Calculated properties

Compound & Space group & System & Functional & Remark & Result \\
\hline
Na$_2$InGaSe$_4$ & I$\bar{4}$ & at 1 GPa & DFT-PBEsol & doubtful: it relaxed to a cell whose proportions differ from the given one's by over 8% & lowest optical-branch frequency at the BZ center (negative for an imaginary mode) 46.60 cm-1 \\
B4PAs2Sb & Pmm2 & +1% biaxial strain in the (100) plane & SCAN+rVV10 & - & mean atomic volume 14.3 Å³ per atom \\
SrMg$_2$InGe & I4mm & - & DFT-PBEsol & without LO-TO splitting & ω$_{max}$(Γ) 254 cm-1 \\
ScHfTaO$_6$ & P4$_2$nm & +3% uniaxial strain along [100] & DFT-HSE06 & - & calculated lowest direct band-gap energy E$_{dir}$ 5.125 eV \\